Calculations on SnMg₃STeSe₂ in Cm, monoclinic with PET-MAD-S 1.6 (machine-learned potential) yield a Hill-averaged shear modulus G_H of 28.77 GPa, a Hill Young's modulus E_H of 72.45 GPa, a highest zone-center phonon frequency of the computed cell of 280.3 cm-1, an enthalpy of mixing ΔH_mix from the Cm end members Mg₃SnSSe₃ and Mg₃SnSTe₃ of 13.63 meV/atom, a Poisson's ratio (Hill) of 0.259 and a longitudinal sound speed in the polycrystalline material of 4.407 km s⁻¹.
Calculations on Cu₆La₂P₃ in P6̄2m, hexagonal with PET-OMat-S (machine-learned potential) yield a Hill-averaged shear modulus G_H of 56.03 GPa, a Hill Young's modulus E_H of 142.6 GPa, an elastic stiffness constant C11 of 169.6 GPa, an elastic stiffness constant C12 of 70.29 GPa, an elastic stiffness constant C13 of 69.37 GPa and an elastic stiffness constant C33 of 182.0 GPa.
With HSE06, we obtain for K₂RbOCl in P4/mbm, tetragonal a Hill-averaged shear modulus G_H of 11.89 GPa, a Hill Young's modulus E_H of 29.85 GPa, an elastic stiffness constant C11 of 32.89 GPa, an elastic stiffness constant C12 of 14.59 GPa, an elastic stiffness constant C13 of 10.97 GPa and an elastic stiffness constant C33 of 45.26 GPa.
With MACE-MPA-0 (machine-learned potential), we obtain for Zr2NiAu3Al2 in P3m1 a Hill-averaged shear modulus G_H of 58.57 GPa, a Hill Young's modulus E_H of 154.1 GPa, an elastic stiffness constant C11 of 212.6 GPa, an elastic stiffness constant C12 of 117.8 GPa, an elastic stiffness constant C13 of 85.70 GPa and an elastic stiffness constant C33 of 252.8 GPa.
With PET-MAD-S 1.6+D3(BJ) (machine-learned potential), we obtain for ZnCdSiGeAs₄ in I4̄, tetragonal a Hill-averaged shear modulus G_H of 35.25 GPa, a Hill Young's modulus E_H of 89.99 GPa, an elastic stiffness constant C11 of 99.62 GPa, an elastic stiffness constant C12 of 52.18 GPa, an elastic stiffness constant C13 of 51.70 GPa and an elastic stiffness constant C33 of 93.37 GPa.
With PET-MAD-S 1.6+D3(BJ) (machine-learned potential), we obtain for LaOAt in P4/nmm, tetragonal a Hill-averaged shear modulus G_H of 23.62 GPa, a Hill Young's modulus E_H of 57.07 GPa, an elastic stiffness constant C11 of 97.09 GPa, an elastic stiffness constant C12 of 22.60 GPa, an elastic stiffness constant C13 of 16.60 GPa and an elastic stiffness constant C33 of 31.44 GPa.
Calculations on TaS₂H in R3m, rhombohedral with MACE-MPA-0+D3(BJ) (machine-learned potential) yield a Hill-averaged shear modulus G_H of 31.83 GPa, a Hill Young's modulus E_H of 79.45 GPa, an elastic stiffness constant C11 of 214.9 GPa, an elastic stiffness constant C12 of 54.48 GPa, an elastic stiffness constant C13 of 2.07 GPa and an elastic stiffness constant C33 of 52.37 GPa.
With PET-OMAD-S (machine-learned potential), we obtain for AlGa₄Sb₅ in I4̄m2, tetragonal a Hill-averaged shear modulus G_H of 26.88 GPa, a Hill Young's modulus E_H of 68.01 GPa, an elastic stiffness constant C11 of 89.55 GPa, an elastic stiffness constant C12 of 18.92 GPa, an elastic stiffness constant C13 of 36.49 GPa and an elastic stiffness constant C33 of 71.92 GPa.
Calculations on Co₂Fe₄Mn in R3m, rhombohedral with SevenNet-0 (machine-learned potential) yield a Hill-averaged shear modulus G_H of 52.23 GPa, a Hill Young's modulus E_H of 135.8 GPa, an elastic stiffness constant C11 of 226.5 GPa, an elastic stiffness constant C12 of 68.57 GPa, an elastic stiffness constant C13 of 29.16 GPa and an elastic stiffness constant C33 of 312.4 GPa.
Calculations on Pt8CuAg in P4/m with MACE-MPA-0 (machine-learned potential) yield a Hill-averaged shear modulus G_H of 58.64 GPa, a Hill Young's modulus E_H of 161.2 GPa, a highest zone-center phonon frequency of the computed cell of 173.6 cm-1, an enthalpy of mixing ΔH_mix from the I4/m end members Pt₄Cu and Pt₄Ag of -0.114 meV/atom, a Poisson's ratio (Hill) of 0.374 and a longitudinal sound speed in the polycrystalline material of 3.953 km s⁻¹.
Calculations on Ga₃InSr₂O₈ in R3̄m, rhombohedral with MACE-MPA-0 (machine-learned potential) yield a Hill-averaged shear modulus G_H of 33.92 GPa, a Hill Young's modulus E_H of 93.02 GPa, a highest zone-center phonon frequency of the computed cell of 623.0 cm-1, an enthalpy of mixing ΔH_mix from the Fd3̄m end members SrIn₂O₄ and SrGa₂O₄ of 6.696 meV/atom, a Poisson's ratio (Hill) of 0.371 and a longitudinal sound speed in the polycrystalline material of 5.534 km s⁻¹.
With PBEsol, we obtain for Sc3In2AlN6 in P2/m a Hill-averaged shear modulus G_H of 134.9 GPa, a Hill Young's modulus E_H of 331.4 GPa and a Poisson's ratio (Hill) of 0.229.
Calculations on Ni₂Co₈Fe₃ in C2/m, monoclinic with SevenNet-0 (machine-learned potential) yield a Hill-averaged shear modulus G_H of 71.81 GPa, a Hill Young's modulus E_H of 186.8 GPa, a Poisson's ratio (Hill) of 0.300, a longitudinal sound speed in the polycrystalline material of 5.322 km s⁻¹, a polycrystalline transverse sound velocity of 2.842 km s⁻¹ and a Debye temperature from elastic wave velocities of 426.7 K.
With rigid-ion Morse (force field), we obtain for Mg4ZnNi3O8 in P-6m2 a Hill-averaged shear modulus G_H of 44.06 GPa, a Hill Young's modulus E_H of 120.1 GPa, a highest zone-center phonon frequency of the computed cell of 648.9 cm-1, a Poisson's ratio (Hill) of 0.363, a longitudinal sound speed in the polycrystalline material of 6.855 km s⁻¹ and a polycrystalline transverse sound velocity of 3.177 km s⁻¹.
With PBEsol, we obtain for Al₃LaS₆ in R3, rhombohedral a Hill-averaged shear modulus G_H of 30.86 GPa, a Hill Young's modulus E_H of 81.45 GPa, a Poisson's ratio (Hill) of 0.320, a longitudinal sound speed in the polycrystalline material of 5.692 km s⁻¹, a polycrystalline transverse sound velocity of 2.930 km s⁻¹ and a Debye temperature from elastic wave velocities of 365.8 K.
With PET-OMat-S (machine-learned potential), we obtain for Sn₄Ni₂Pt in R3̄m, rhombohedral a Hill-averaged shear modulus G_H of 41.34 GPa, a Hill Young's modulus E_H of 108.8 GPa, an elastic stiffness constant C11 of 146.5 GPa, an elastic stiffness constant C12 of 86.17 GPa, an elastic stiffness constant C13 of 63.74 GPa and an elastic stiffness constant C33 of 165.8 GPa.
Calculations on Ti₂La₃N₆ in I4/mmm, tetragonal with SevenNet-0 (machine-learned potential) yield a Hill-averaged shear modulus G_H of 53.62 GPa, a Hill Young's modulus E_H of 143.5 GPa, an elastic stiffness constant C11 of 212.9 GPa, an elastic stiffness constant C12 of 147.2 GPa, an elastic stiffness constant C13 of 88.27 GPa and an elastic stiffness constant C33 of 257.2 GPa.
With PBEsol, we obtain for Zn₂BaO₃ in Immm, orthorhombic a Hill-averaged shear modulus G_H of 54.30 GPa, a Hill Young's modulus E_H of 142.5 GPa and a Poisson's ratio (Hill) of 0.312.
With MACE-MPA-0 (machine-learned potential), we obtain for Al₃PdNb₂ in P6₃/mmc, hexagonal a Hill-averaged shear modulus G_H of 82.75 GPa, a Hill Young's modulus E_H of 211.8 GPa, an elastic stiffness constant C11 of 281.0 GPa, an elastic stiffness constant C12 of 93.40 GPa, an elastic stiffness constant C13 of 105.3 GPa and an elastic stiffness constant C33 of 273.6 GPa.
Calculations on AgAu3Sn4Sb4 in P-43m with AM05 yield a Hill-averaged shear modulus G_H of 7.16 GPa, a Hill Young's modulus E_H of 20.80 GPa, a highest zone-center phonon frequency of the computed cell of 127.2 cm-1, an enthalpy of mixing ΔH_mix from the F4̄3m end members AgSnSb and AuSnSb of 0.531 meV/atom, a Poisson's ratio (Hill) of 0.452 and a longitudinal sound speed in the polycrystalline material of 3.017 km s⁻¹.
With MACE-MPA-0+D3(BJ) (machine-learned potential), we obtain for Sb₂GeO₅ in Cmc2₁, orthorhombic a Hill-averaged shear modulus G_H of 27.83 GPa, a Hill Young's modulus E_H of 72.09 GPa, a highest zone-center phonon frequency of the computed cell of 800.7 cm-1, a Poisson's ratio (Hill) of 0.295, a longitudinal sound speed in the polycrystalline material of 4.102 km s⁻¹ and a polycrystalline transverse sound velocity of 2.212 km s⁻¹.
With r2SCAN, we obtain for lead telluride in P6₃/mmc, hexagonal a Hill-averaged shear modulus G_H of 21.63 GPa, a Hill Young's modulus E_H of 55.22 GPa, an elastic stiffness constant C11 of 56.91 GPa, an elastic stiffness constant C12 of 27.91 GPa, an elastic stiffness constant C13 of 32.72 GPa and an elastic stiffness constant C33 of 75.38 GPa. In experiments on PbTe (Fm-3m), the Young's modulus is 58 GPa. In experiments on PbTe (cubic, Fm-3m), the shear modulus is 22 GPa (293 K, polycrystal average from single-crystal data).
With PET-OMat-S (machine-learned potential), we obtain for CoTiBa₄O₈ in Cmmm, orthorhombic a Hill-averaged shear modulus G_H of 50.45 GPa, a Hill Young's modulus E_H of 127.0 GPa, a highest zone-center phonon frequency of the computed cell of 603.3 cm-1, a Poisson's ratio (Hill) of 0.258, a longitudinal sound speed in the polycrystalline material of 5.063 km s⁻¹ and a polycrystalline transverse sound velocity of 2.890 km s⁻¹.
Calculations on TlAlNi₃Y in Imma, orthorhombic with PET-OMat-S (machine-learned potential) yield a Hill-averaged shear modulus G_H of 52.56 GPa, a Hill Young's modulus E_H of 136.5 GPa, a highest zone-center phonon frequency of the computed cell of 381.1 cm-1, an enthalpy of mixing ΔH_mix from the Cmmm end members YNi₃Al₂ and YNi₃Tl₂ of 3.891 meV/atom, a Poisson's ratio (Hill) of 0.299 and a longitudinal sound speed in the polycrystalline material of 4.681 km s⁻¹.
With MACE-MPA-0 (machine-learned potential), we obtain for Ga₂Mo₂Ti in P4/mbm, tetragonal a Hill-averaged shear modulus G_H of 82.87 GPa, a Hill Young's modulus E_H of 217.8 GPa, an elastic stiffness constant C11 of 266.7 GPa, an elastic stiffness constant C12 of 144.4 GPa, an elastic stiffness constant C13 of 161.5 GPa and an elastic stiffness constant C33 of 294.6 GPa.
With PET-OMAD-S (machine-learned potential), we obtain for La2YIn3Se6 in C2/m a Hill-averaged shear modulus G_H of 15.37 GPa, a Hill Young's modulus E_H of 41.00 GPa, a highest zone-center phonon frequency of the computed cell of 162.5 cm-1, an enthalpy of mixing ΔH_mix from the R3̄m end members YInSe₂ and LaInSe₂ of 3.197 meV/atom, a Poisson's ratio (Hill) of 0.333 and a longitudinal sound speed in the polycrystalline material of 3.305 km s⁻¹.
With PET-OMat-S (machine-learned potential), we obtain for PdRuCr₅Nb in Pmm2, orthorhombic a Hill-averaged shear modulus G_H of 73.91 GPa, a Hill Young's modulus E_H of 193.2 GPa, a highest zone-center phonon frequency of the computed cell of 327.9 cm-1, an enthalpy of mixing ΔH_mix from the Pm3̄ end members Cr₆RuPd and Nb₆RuPd of 58.54 meV/atom, a Poisson's ratio (Hill) of 0.307 and a longitudinal sound speed in the polycrystalline material of 5.537 km s⁻¹.
With SevenNet-l3i5 (machine-learned potential), we obtain for Sn₃AgNi₂Pd₆ in C2/m, monoclinic a Hill-averaged shear modulus G_H of 42.29 GPa, a Hill Young's modulus E_H of 115.5 GPa, a highest zone-center phonon frequency of the computed cell of 201.3 cm-1, an enthalpy of mixing ΔH_mix from the P4/mmm end members Pd₂NiSn and Pd₂AgSn of 9.059 meV/atom, a Poisson's ratio (Hill) of 0.365 and a longitudinal sound speed in the polycrystalline material of 4.367 km s⁻¹.
Calculations on PbSnAgYS₄ in P2/m, monoclinic with MACE-MPA-0 (machine-learned potential) yield a Hill-averaged shear modulus G_H of 20.83 GPa, a Hill Young's modulus E_H of 55.97 GPa, a highest zone-center phonon frequency of the computed cell of 260.3 cm-1, a Poisson's ratio (Hill) of 0.343, a longitudinal sound speed in the polycrystalline material of 3.930 km s⁻¹ and a polycrystalline transverse sound velocity of 1.921 km s⁻¹.
With PBEsol, we obtain for Rb2TeAt6 in I4/m a Hill-averaged shear modulus G_H of 4.20 GPa, a Hill Young's modulus E_H of 11.44 GPa, an elastic stiffness constant C11 of 24.78 GPa, an elastic stiffness constant C12 of 6.06 GPa and an elastic stiffness constant C13 of 10.30 GPa.
Calculations on Y4Ir3Au in P4/mmm with PET-MAD-S 1.6 (machine-learned potential) yield a Hill-averaged shear modulus G_H of 36.74 GPa, a Hill Young's modulus E_H of 99.15 GPa, an elastic stiffness constant C11 of 139.9 GPa, an elastic stiffness constant C12 of 103.9 GPa, an elastic stiffness constant C13 of 85.62 GPa and an elastic stiffness constant C33 of 157.1 GPa.
With PBEsol, we obtain for AlRbPH in P6₃mc, hexagonal a Hill-averaged shear modulus G_H of 26.03 GPa, a Hill Young's modulus E_H of 64.37 GPa, an elastic stiffness constant C11 of 88.00 GPa, an elastic stiffness constant C12 of 33.93 GPa and an elastic stiffness constant C13 of 19.82 GPa.